Crystal; Symmetry; Case; Functional; Remark; Result
dehydrated amorphous SiO₂ with strained, exposed Si sites and 1.4 free OH/nm²; -; "F atom (bonded to Si of the surface; F-surface Si 1.57 Å) of reacted NF3 (split into FNO (with O from the slab, with no bond to the surface) and 2 × F (on Si)), 0.69 nm⁻² coverage"; r2SCAN ΔSCF on r2SCAN+rVV10 geometries; "its lab check passed, but had no case like this; one small patch, and a learned potential made the glass; the surface is metastable, as it has a lower form; other products may be lower"; F 1s BE (vs. E_vac of the adsorbate-free surface, one-point calibration to experiment) 692.39 eV
2L MoSe₂ (R-type, AbA BcB → AbA CaC sliding); -; ε_biaxial = -1%, registry given bottom first, anions in caps; rev-vdW-DF2; "the same calculation in r2SCAN+rVV10 missed its lab check; sensitive to the choice of valence shells"; width of a shear stacking boundary according to the Frenkel-Kontorova model 3.89 nm
clean Mo(110) surface; -; "reaction [C4H9O3P]H* + MoCl5 → [C4H9O3P]MoCl4* + HCl at a full inhibitor layer of butylphosphonic acid (bound by BuPO3H2 → PC4H10O3* + ½ H2; 5.9 per nm²), less one molecule per cell,, 1.54 nm² periodic slab model"; rev-vdW-DF2//r2SCAN+rVV10; "not checked against measurements; from a constrained structure, not a true saddle; the adsorbed precursor is ionized, so this holds only at about one per cell; the reference layer relaxed to a lower form"; activation energy from the adsorbed state 2.83 eV
diamond cubic Si; Fd-3m; S on Si's site next to interstitial H, charge +1, C3v symmetry, local vibrational mode: the highest of 2, mainly a stretch of Si-H; PBEsol at r2SCAN's lattice; -; harmonic wavenumber for a supercell of 64 lattice sites with single-k-point sampling 1795 cm-1
amorphous ternary oxide containing indium and gallium in a mole ratio of 1 to 2; -; "O atom (bonded to 2 In and 2 Ga; 2.76 Å from the defect) at interstitial H (charge -1; as H on metal; nearest metals In at 1.8 Å, Ga at 1.9 Å, Ga at 3.2 Å, In at 3.3 Å and Ga at 3.7 Å)"; HSE06 on r2SCAN geometries; "such values missed their lab check; a learned potential made the glass; usually not the lowest form at this charge"; ¹⁷O quadrupolar coupling constant C_Q -2.25 MHz
W(110) with a terrace Cl density of 0.9 per nm²; -; etch step *WO2 + *Cl → WO2Cl(g) (the W is an adatom, and takes Cl from the terrace), in-plane supercell area: 1.13 nm2; RPBE//r2SCAN+rVV10; "not checked against measurements; a higher saddle may lie on the way; the open-shell product is less sure"; maximum energy climb along the path through desorption, from any state to a later one 4.28 eV
additional ruthenium atom in an amorphous SiOCN matrix containing 11% hydrogen; -; +1 charge state, Fermi level at the middle of the gap, averaged over supercells using the most stable site in each; r2SCAN+rVV10 on r2SCAN geometries; "not checked against measurements; the glass is a bond-switching model"; "E_sol (ref. bulk Ru) 4.12 eV; dissolution energy with respect to a free Ru atom -2.55 eV"
gas-phase reaction SiMe3Br → SiMe2Br + Me; -; -; a collision-limit estimate on PBE0-D3(BJ); not checked against measurements; "upper bound on log10(k∞/s⁻¹) at 200 °C -21.9; upper bound on log10(k∞/s⁻¹) at 300 °C -14.8; upper bound on log10(k∞/s⁻¹) at 400 °C -9.8"
Be₅Sc; #191; r2SCAN-optimized geometry; PBEsol + Boltzmann transport with a constant mean free path; not checked against measurements; "transverse orbital magnetoresistance Δρ/ρ at Bλ = 100 T nm (averaged over three axes) 1.6 %; transverse orbital magnetoresistance Δρ/ρ at Bλ = 1000 T nm (averaged over three axes) 34 %; orbital contribution to the longitudinal magnetoresistance at Bλ = 100 T nm, averaged over x, y and z 0.63 %; orbital contribution to the longitudinal magnetoresistance at Bλ = 1000 T nm, averaged over x, y and z 15 %"
bixbyite indium(III) oxide; #206; Cu-for-In substitution, charge -1, spin 1/2, on the In site with 6 O at a mean 2.19 Å, about C2 symmetry, nucleus: In with 6 O at 2.13 to 2.23 Å, 3.72 Å from the atom with the most spin, mean of 2 alike; DD-PBE0 on HSE06 geometries; the isotropic part lacks core polarization; "isotropic part of the ¹¹⁵In hyperfine interaction -3.87 MHz; axial hyperfine parameter b for indium-115 (with A∥ = a + 2b) 1.16 MHz"
IGZO; #10; S-for-O substitution, cation-ordered model, O sublattice site surrounded by 1 Ga + 3 In at 2.15 Å on average, spin moment 1 μB at charge +1 and 0 μB at charge 0, higher-energy local minimum at charge +1; HSE06; "one charge is never the lowest (negative U); from an extrapolated curve; such values missed their lab check"; "energy released on relaxing charge state +1 from the equilibrium geometry of charge state 0 to its own 0.71 eV; Huang–Rhys factor on the q = +1 potential energy surface, starting from the q = 0 structure 24"
amorphous ternary oxide containing indium and zinc in a mole ratio of 1 to 3; -; "In atom (bonded to 5 O; 3.23 Å from the defect) at an O vacancy (charge +2; the missing O was bonded to 2 In and 2 Zn; nearest metals In at 2.2 Å, Zn at 2.5 Å, Zn at 2.5 Å, In at 2.7 Å and In at 3.2 Å)"; HSE06 on r2SCAN geometries; "such values missed their lab check, which had only other elements; a learned potential made the glass"; C_Q(¹¹⁵In) 112 MHz
calcium disilicide; #166; Si vacancy defect; r²SCAN; not checked against measurements; "migration volume in the basal plane -7.8 Å³; Vineyard attempt frequency in the basal plane 31 THz; unstable-mode frequency (magnitude) at the saddle point for a jump in the ab plane 3.9 THz"
gas-phase ion-pair formation e⁻ + ZrCpBr2 → ZrBr2⁺ + Cp⁻ + e⁻; -; -; r2SCAN-D4//ωB97X-D3(BJ); not checked against measurements; thermochemical threshold at 0 K 10.00 eV
amorphous HfO₂ film with W(110) top and bottom electrodes and 6.2 × 10¹⁴ cm⁻² of extra oxygen; -; "W atom (bonded to 3 O at 2.06 to 2.27 Å and 5 W at 2.65 to 3.13 Å; in the electrode's outer plane) in a stack"; LAK ΔSCF on r2SCAN geometries; "atoms' shifts narrowly missed their lab check; one small model of the interface; the stack has a lower, rebuilt form"; "W 4f7/2 XPS peak position in binding energy (E_F = 0, calibrated to one measured peak) 31.67 eV; W 4f core-level shift relative to the mean binding energy inside the electrode 0.51 eV"
clean Ru(0001) surface; -; "reaction PhSH → S* + C6H5* + H* (in which further bonds part too; PhSH = benzenethiol), 1.01 nm² periodic slab model"; RPBE//r2SCAN+rVV10; r2SCAN+rVV10 missed its lab check on barriers; "activation energy from the adsorbed state 0.40 eV; transition-state energy relative to the separated reactants -0.47 eV"
amorphous InGaZnO_x (In/Ga/Zn molar ratio 3/1/2); -; "O atom (neighbours Zn at 1.97 Å (which has 4 O), Zn at 2.02 Å (5 O), In at 2.13 Å (3 O), Ga at 2.13 Å (5 O); 3.03 Å from the defect) at an O vacancy (charge +1; the missing O was bonded to 1 In, 2 Ga and 1 Zn; nearest metals In at 1.8 Å, Ga at 2.1 Å, Zn at 2.1 Å, Ga at 2.2 Å and In at 3.8 Å)"; HSE06 on r2SCAN geometries; "not checked against measurements; a learned potential made the glass; it may ionize in a larger cell; this form is never the stable one in HSE06"; "¹⁷O isotropic hyperfine coupling constant -47.8 MHz; smallest-magnitude principal value of the ¹⁷O hyperfine tensor -36.8 MHz; oxygen-17 principal hyperfine parameter A of intermediate magnitude -36.9 MHz; principal value of A(¹⁷O) with the largest magnitude -69.6 MHz"
the reaction CH2CHCO* → CH2CCO* + H* on Rh(111); -; -; r2SCAN+rVV10//rev-vdW-DF2; "not checked against measurements; the slab's lower magnetic state isn't used"; reaction energy for separately adsorbed reactants and products 0.27 eV
product complex of the gas-phase ligand exchange Al(CH3CH(CH3)O)(CH3)2 + Si2H6 → AlH(CH3)2 + CH3CH(CH3)OSiH2SiH3; -; multiplicity: singlet; ωB97X-D3(BJ); -; "interatomic distance R(Al-O) for the bond cleaved during the reaction 1.95 angstrom; Al-O Mayer bond order (bond broken by the reaction) 0.45; interatomic distance R(Si-H) for the bond cleaved during the reaction 2.43 angstrom; Si-H Mayer bond order (bond broken by the reaction) 0.11; Al-H bond distance (bond that forms during the reaction) 1.63 angstrom; bond order (Mayer) of the Al–H bond formed on going from reactants to products 0.77"
B33 TiNi; Cmcm; r2SCAN structure, axes a < c < b; LAK; -; Sharvin conductance per unit area through the (111) plane 0.411 ×10¹⁵ S/m²
borophosphosilicate glass (BPSG) with 3 B and 2 P atoms per 14 Si atoms (Si₂₈B₆P₄O₇₅ cell); -; reaction Si-O + H2 → Si-H + H-O of one molecule with one Si-O bond, for cleavage of one 1.62 Å bond chosen for its low final-state energy, with attack on Si bound to 4 O and the leaving-group O joining 1 B and 1 Si at 121°; r2SCAN+rVV10; "not checked against measurements; the glass is a bond-switching model; other bonds change too; includes a lasting rearrangement of the glass"; encounter complex energy relative to the infinitely separated molecule and glass 0.07 eV
gaseous MoOS; -; name: oxosulfidomolybdenum; ωB97M-V//ωB97X-D3(BJ); -; "Mo 4d contribution to the hole orbital after ionisation without geometry relaxation 48 %; S 3p contribution to the hole orbital after ionisation without geometry relaxation 36 %; O 2p contribution to the hole orbital after ionisation without geometry relaxation 10 %; weight of the vertical-ionisation hole orbital outside the span of the occupied free-atom shells 6 %; rms radius of the orbital vacated by ionization without geometry relaxation 1.7 angstrom"
short-circuited MoN/wz-GaN/MoN heterostructure (Mo-terminated electrodes, all layers (0001)-oriented); -; 8 cation planes thick, NiAs-type MoN strained to fit the film, single domain, at the interface that the polarization points toward; r2SCAN+rVV10; "not checked against measurements; an interface reacted; the film reconstructed here"; "height of the first electrode layer above the film's outermost cations 2.47 angstrom; buckling of the interfacial electrode plane 0.06 angstrom; area-normalized Bader charge of the adjacent half-electrode 7.96 e/nm²; average net charge on the film's outermost nitrogen atoms from Bader analysis -1.42 e; max. height of film N above the film's terminating cation layer 1.09 angstrom"
hydroxylated monoclinic ZrO₂(1̄11) with 4.5 bridging OH nm⁻²; -; "reaction O-[C3H9Si]* + Zr(NMe2)4 → O-Zr(NMe2)3* + [C3H9Si]NMe2 (Zr(NMe2)4 = tetrakis(dimethylamido)zirconium) at a full inhibitor layer of (dimethylamino)trimethylsilane (bound by SiMe3(NMe2) + H* → SiC3H9* + C2H7N; 3.0 per nm²), in-plane cell area 1.33 nm², pressure of the gas 10 Pa"; transition-state theory on r2SCAN+rVV10; "not checked against measurements; a higher saddle may lie on the way; from a constrained structure, not a true saddle; with estimated vibrations"; "lg(A/s⁻¹) for the forward reaction of the adsorbed reactant, T = 250 °C 6.8; base-10 logarithm of the unimolecular rate constant from the adsorbed state in s⁻¹ at 250 °C -27.4"
the reaction Al(EtCp)(CH3)* → Al(CH3)* + (EtCp)* on Al/Ir-terminated IrAl(110); -; -; optB88-vdW//rev-vdW-DF2; this method puts whole depositions too far uphill; reaction energy for separately adsorbed reactants and products -0.04 eV
TaF₅ on a suspended single layer of MoS₂; -; not dissociated, surface concentration 0.72E14 cm-2; r2SCAN+rVV10; -; "net QTAIM charge of the adsorbate -0.10 e; vacuum level shift upon adsorption 0.24 eV"
H₂NO → NH₂ + O (gas phase); -; -; CCSD(T)//ωB97X-D3(BJ); not checked against measurements; 0 K bond dissociation energy 3.70 eV
antipolar orthorhombic (Pbca) Hf0.5Zr0.5O2 with Ba on 6.25% of the cation sites and compensating vacancies on 3.12% of the O sites; -; stress-free, one quasi-random Hf15Zr15Ba2O62 cell; HSE06 on r2SCAN+rVV10 geometries; not checked against measurements; "highest occupied energy level vs. that of the polar Pca2_1 polymorph, aligned on the anions -0.11 eV; ΔE_C relative to the polar Pca21 phase (aligned at the anions) 0.07 eV"
the gas-phase dissociation SiF3(OCH2CF3)⁺ → SiF3⁺ + OCH2CF3; -; -; ωB97M-V//ωB97X-D3(BJ); not checked against measurements; energy of dissociation at 0 K 3.06 eV
clean tetragonal SrTiO₃(001) with TiO₂ as the outermost layer; -; etch step NF3(g) → F (on 1 Ti) + NF2 (on 1 Ti), where the NF2 is held only through its F, with no bond from its N to the surface (NF3 breaking its N-F bond), in-plane supercell area: 1.21 nm2; RPBE//r2SCAN+rVV10; "not checked against measurements; its electronic state is in doubt"; "activation barrier relative to the adsorbed state 0.28 eV; transition-state energy relative to the separated reactants 0.37 eV; overall activation barrier (maximum energy increase from any state to a subsequent one) 0.37 eV"
O interstitial in 5:1:6 (In:Ga:Zn) amorphous In-Ga-Zn oxide; -; at a site where it rests at charge 0 as a peroxide ion, with O bonded to In at 2.24 Å, In at 2.31 Å, Zn at 2.42 Å, and O bonded to In at 2.20 Å, In at 2.31 Å, In at 2.35 Å, Fermi level at the conduction band minimum, against ½O2; HISS; "a learned potential made the glass; not checked against measurements, and a related check on crystals missed; a single hole may be bound too weakly; one site in one model"; energy required to form the defect in charge state -1 -0.18 eV
gaseous ScCl2(NEtMe); -; name: dichloro(ethylmethylamido)scandium; PBE0-D3(BJ)//ωB97X-D3(BJ); not checked against measurements; "ionization energy without geometry relaxation 8.63 eV; adiabatic IE with rearrangement upon ionization 7.81 eV; electron affinity (vertical) 0.89 eV; EA_ad 1.13 eV; first VDE of the corresponding monoanion 1.35 eV"